DFT results

[r²SCAN+rVV10] free-standing (211) slab of antipolar orthorhombic (Pbca) Hf0.5Zr0.5O2 with 4 cation layers, clean slab, Hf and Zr on alternating planes, indexed to a 10.0 × 5.2 × 5.1 Å bulk cell (remark: not checked against measurements; the k-mesh can miss a band edge): EA (bulk band edge, higher-vacuum-level surface) = 3.03 eV, electron affinity from the bulk CBM at the surface with the lower vacuum level = 3.00 eV
[one-shot HSE06 on r²SCAN+rVV10 orbitals and geometries] a free-standing (-111) film of 5 cation layers cut from monoclinic (P21/c) HfO2, in-plane lattice relaxed, with areas as cut, bare (remark: not checked against measurements; the k-mesh can miss a band edge): electron affinity (EA) based on the bulk conduction band edge, averaged over the top and bottom surfaces = 2.26 eV
[one-shot HSE06 on r²SCAN+rVV10 orbitals and geometries] unsupported 8-cation-layer ZrO2 (-101) slab cleaved from the monoclinic P21/c phase, after adsorption of 3 H2O per 35 Å² on each of the two surfaces (remark: not checked against measurements; sensitive to the arrangement of H; the k-mesh can miss a band edge): electron affinity (EA) based on the bulk conduction band edge, averaged over the top and bottom surfaces = 1.82 eV